Simulation summary

1. Mg segregated to the Σ3 (112)[1-10] coherent twin STGB in body-centred cubic Mo, substitutional at Mo site, 8.22 solute atoms/nm²: LAK + Landauer transport (remark: the same calculation in r2SCAN missed its lab check on pure metals' clean boundaries; the solute hardly binds there; the solute's site lies off the boundary plane; the solute changed the boundary's structure; may not be converged) increase in resistance-area product over the clean boundary 0.405 fΩ m², ASR (area-specific resistance) 1.08 fΩ m², average probability of electron reflection 55.5 %, conductance per area from the Landauer formula 0.5132 ×10¹⁵ S/m²
2. thermal ALD cycle MoBr4 → purge → Si2H6 → purge for MoSi2 on Si-terminated MoSi2(112) of the tetragonal phase, doses: 10 Pa for 2 s then 100 Pa for 10 s, with 5 s purges: a mean-field microkinetic model on rev-vdW-DF2 (worse than guessing on published processes) (remark: this model missed its lab check; growth from the precursor alone may be false; some by-products' volatility is assumed; saturation is unsure, as dense layers rebuild the surface; no growth of MoSi2; that may be false, as this functional puts deposition too far uphill) net Mo growth per cycle at 200 °C 0.068 atoms/nm², net Si growth per cycle at 200 °C 0.041 atoms/nm²
3. cleavage of the Si–Si bond in the Si cluster model SiH2(OH)-Si(SiH3)3 by aqueous HF2⁻, extra explicit waters: 3, etchant: 1 M, mechanism: associative: PBE0-D3(BJ)/SMD//B3LYP-D4 (remark: this method missed its lab check) ΔG of the product complex vs. separated reactants (25 °C) -66.0 kJ/mol
4. F⁻-induced Ge–Si bond scission in the SiGe model cluster GeH(SiH3)F-SiH3 in water, extra explicit waters: 3, etchant: 1 M, mechanism: associative: r²SCAN-D4/SMD//B3LYP-D4 (remark: this method missed its lab check; the change with temperature is unreliable; ωB97M-V's barriers for Ge and SiGe are far above those from measured etch rates) base-10 logarithm of the per-bond Eyring rate in s⁻¹ at 80 °C and an etchant concentration of 1 mol L⁻¹ -9.7
5. SbClBr2 → SbClBr + Br (gas phase): CCSD(T)//ωB97X-D3(BJ) (remark: not checked against measurements) bond dissociation energy (BDE) at 0 K 2.74 eV
6. SiH3SiH on the Sc/Si-terminated ScSi(010) surface (c < a < b setting): rev-vdW-DF2 d_min(Si_ads-Si_surf) 2.43 Å, minimum adsorbate–surface Si–Sc distance 2.71 Å, minimum adsorbate–surface H–Sc distance 1.99 Å, max. Si-H bond length (adsorbate) 1.71 Å, r(Si–Si) within the adsorbate 2.37 Å
7. amorphous InGaZnO4, O atom (bonded to 3 In; 3.12 Å from the defect) at interstitial H (charge -1; as a hydroxyl; nearest metals Ga at 2.4 Å, In at 2.6 Å, Ga at 2.7 Å, Zn at 2.8 Å and In at 3.3 Å): r²SCAN (remark: not checked against measurements; a learned potential made the glass; it may ionize in a larger cell; metals trap two of the electrons, and in HSE06 such forms are almost never as stable as charge +1; without the cell's charged background, about 0.2 eV higher per unit of positive charge; with the core hole its sign may differ) initial-state chemical shift of the O 1s binding energy from its mean in the defect-free film -0.49 eV, initial-state O 1s core-level shift (CLS) from the same atom's binding energy in the pristine structure 0.03 eV
8. Si dangling bond back-bonded to two N and one O near the Si4O5N2/Si(001) interface, 1.9 Å into the amorphous Si4O5N2 from interface 1, total charge 0, reaction: Si• + HCl → Si-Cl + H: LC-ωPBE (remark: one path at one site in one model; an end point may not be fully relaxed; not checked against measurements) initial-state energy relative to the isolated neutral dangling bond and gas-phase HCl -0.02 eV, relative energy of the transition state (zero: separated neutral dangling bond and HCl gas molecule) 1.02 eV, E_FS relative to neutral DB + HCl(g) 0.16 eV, reaction energy from isolated reactants to isolated products 0.08 eV
9. an isolated pair of neutral N and La atoms, lowest electronic state found, relative to the separate atoms: scalar-relativistic Hartree-Fock (remark: not checked against measurements) interaction energy at a separation of 1.1 Å 36.87 eV, interaction energy at a separation of 1.2 Å 20.07 eV, interaction energy at a separation of 1.3 Å 10.08 eV, interaction energy at a separation of 1.4 Å 4.286 eV, interaction energy at a separation of 1.5 Å 1.066 eV
10. an isolated pair of neutral Co and In atoms, lowest electronic state found, relative to the separate atoms: scalar-relativistic PBE0 (remark: not checked against measurements) interaction energy at a separation of 0.7 Å 610.6 eV, interaction energy at a separation of 0.8 Å 370.7 eV, interaction energy at a separation of 0.9 Å 235.1 eV, interaction energy at a separation of 1 Å 151.4 eV, interaction energy at a separation of 1.1 Å 97.78 eV, interaction energy at a separation of 1.2 Å 63.21 eV
11. gas-phase dissociative electron attachment e⁻ + ZrCl3(OMe) → ZrCl3 + OCH3⁻: B2GP-PLYP-D3(BJ)//ωB97X-D3(BJ) (remark: not checked against measurements) thermochemical reaction threshold ΔE(0 K) 3.61 eV
12. IrAl in Pm-3m, Ir-Al divacancy: PBEsol + transition-state theory with r²SCAN vibrations (remark: the same calculation in r2SCAN missed its lab check on diffusion in compounds; a lower path may exist) base-10 logarithm of the defect diffusivity in cm²/s at 300 °C -24.9
13. Ir(111), with a quarter layer of O in fcc hollows (2×2), surface O atom (bonded to H, and to Si of the adsorbate; 1.7 Å above the adsorbate-free surface's top heavy atom) beside reacted SiH3(NiPr2) (split into C6H14NSi (on Ir and O), 2 × H (on Ir) and OH (with O from the slab, with no bond to the surface)), coverage 0.98 per nm²: RPBE ΔSCF on r²SCAN+rVV10 geometries (remark: its lab check passed, but had no case like this; other products may be lower) Fermi-referenced O 1s XPS binding energy calibrated to a single measured peak 531.13 eV
14. Hf0.5Zr0.5O2 in the polar orthorhombic Pca2_1 structure doped with Sn at 6.25% of cation sites and containing uncompensated O vacancies at 3.12% of O sites, 0 GPa, Hf15Zr15Sn2O62 quasirandom supercell, single configuration, single domain, 1-axis on the long axis, 3-axis on the polarization vector as defined from cubic fluorite: LDA (remark: not checked against measurements) d33 -2.5 pm/V, d31 -1.7 pm/V, d32 -3.3 pm/V, d15 -2.5 pm/V, d24 8.3 pm/V, d33,f with in-plane substrate clamping, along c -4.13 pm/V
15. amorphous Al2O3 capacitor with TiN(001) electrodes and 5.2 excess O atoms per nm², Al atom (bonded to 4 O at 1.78 to 1.80 Å; 3.2 Å into the amorphous Al2O3 from the electrode's outer plane) in a stack: LAK ΔSCF on r²SCAN geometries (remark: atoms' shifts narrowly missed their lab check; one small model of the interface; the stack has a lower, rebuilt form; the shift's zero is unsure by a few tenths of an eV; the frozen core made Al's shifts 12% off in test molecules) Al 2p XPS chemical shift referenced to the average binding energy of amorphous Al2O3 sites 3 to 5.5 Å from the metal -0.30 eV
16. Pca2₁ HfO2 with Zr on 50% of cation sites, the dopants filling neighbouring cation planes one after another along a, cell and ions relaxed to zero stress, Hf16Zr16O64 cell, single-domain state, 1 along the long axis, 3 along P measured from the fluorite phase: r²SCAN+rVV10 (remark: not checked against measurements) elastic stiffness C44 94 GPa, elastic stiffness C55 96 GPa, elastic stiffness C66 135 GPa
17. CaRh2Si2 in I4/mmm, r2SCAN structure: PBEsol average Fermi velocity 6.68 ×10⁵ m/s
18. cyclo-C(CH2CH3)CH2CH2CH2CH2 adsorbed on Ru(0001): optB88-vdW//rev-vdW-DF2 (remark: the same calculation in rev-vdW-DF2 missed its lab check; some starts fell apart, so it may be short-lived) formation energy ΔE_f with respect to gaseous CH4 and H2 4.49 eV
19. an isolated pair of neutral Sc and Sn atoms, lowest electronic state found, relative to the separate atoms: scalar-relativistic r²SCAN (remark: not checked against measurements) interaction energy at a separation of 0.6 Å 1027.7 eV, interaction energy at a separation of 0.7 Å 595.8 eV, interaction energy at a separation of 0.8 Å 366.7 eV, interaction energy at a separation of 0.9 Å 237.3 eV, interaction energy at a separation of 1 Å 159.0 eV, interaction energy at a separation of 1.1 Å 108.1 eV
20. metathesis reaction MoO2Cl2 + SiH2I2 → MoO2ClI + SiH2ClI in the gas phase: ωB97X-D3(BJ) reacting Mo-Cl bond length in reactant 1 2.24 Å, Mayer bond order of the reacting Mo-Cl bond in the first reactant 1.00, Hirshfeld partial charge on the Mo atom of the first reactant 0.89 e, d(Si–I) of the reacting bond in the second reactant 2.41 Å, Mayer's bond order for the reacting silicon-iodine bond in the second-listed reactant 1.18, Hirshfeld charge of the silicon atom in the second reactant 0.24 e
21. gaseous tris(N,N'-diisopropylformamidinato)yttrium (Y(iPr-fmd)3), C atom (bonded to H, N and 2 C; one of 6 alike), in the isolated-molecule limit: r²SCAN+rVV10 C-H bond distance 1.10 Å, C-N bond distance 1.45 Å, shortest C-C bond distance 1.52 Å, max. C-C bond distance 1.53 Å
22. reactant complex of the gas-phase insertion Pt(MeCp)(CH3)3 + SiH2 → Pt(SiH2CH3)(MeCp)(CH3)2, singlet spin state: PW6B95-D3(BJ)//ωB97X-D3(BJ) (remark: not checked against measurements) H_rel (298 K, separated reactants as zero) -39.8 kJ/mol
23. gas-phase dissociative electron attachment e⁻ + RuCpEt(CO)2 → RuCp(CO)2 + C2H5⁻: r²SCAN-D4//ωB97X-D3(BJ) (remark: not checked against measurements) thermochemical reaction threshold ΔE(0 K) 2.48 eV
24. amorphous multicomponent oxide with In, Ga and Zn cations in a mole ratio of 4:2:3, O atom (bonded to 2 In and 2 Zn; 3.91 Å from the defect) at an O vacancy holding one H (charge -1; as H on metal; the missing O was bonded to 2 In and 2 Ga; nearest metals In at 1.5 Å, Zn at 1.7 Å, In at 2.3 Å, Ga at 2.8 Å and Ga at 3.7 Å): LAK on r²SCAN geometries (remark: such values missed their lab check; a learned potential made the glass; metals trap two of the electrons, and in HSE06 such forms are almost never as stable as charge +1) ¹⁷O C_Q 2.45 MHz